DFT results

HSE06 gives the monoclinic MnGeO3(001) surface (7.7 Å film) (remark: not the ground state) a mean nearest-neighbour distance of 1.796 Å, a z_max − z_min of the slab's atomic positions of 6.630 Å and a minimum nearest-neighbour distance of 1.695 Å.
r2SCAN predicts that a calcium-on-niobium substitution in A15 Nb3Sn in Pm-3n (1 in 24) has a density of electronic states g(E) within roughly 0.4 eV on either side of the Fermi level of 0.984 states/eV per atom.
HSE06 predicts that the CdHgZnSe3(010) surface in Cm (8.4 Å film) has a mean nearest-neighbour distance of 2.491 Å, a z_max − z_min of the slab's atomic positions of 6.838 Å and a minimum nearest-neighbour distance of 2.401 Å.
PBEsol predicts that a neutral zinc vacancy defect in CaCuZnAl in R3m (32-atom cell, from the pure elements) has a formation energy of 0.9 eV.
r2SCAN predicts that the Cs2MoOCl5(100) surface in I4mm (14.3 Å film) has a specific surface energy of 0.1 J/m^2.
PET-MAD-S 1.6 (machine-learned potential) predicts that Nb2V3Al in P63/mmc has a ΔHf of -0.1 eV per atom.
r2SCAN+D3(BJ) predicts that a vanadium-on-platinum substitution in PtSSe in R-3m (1 in 8) has a unit-cell edge length a of 3.605 Å, a lattice parameter c of 32.11 Å, a mean distance between the dopant and its 6 nearest neighbours of 2.472 Å and a lattice volume change on a per-atom basis of -0.805 %.
r2SCAN predicts that the In3AsSb2(010) surface in Cmc21 (9.3 Å film) has a density of electronic states g(E) within roughly 0.2 eV on either side of the Fermi level of 0.329 states/eV per atom.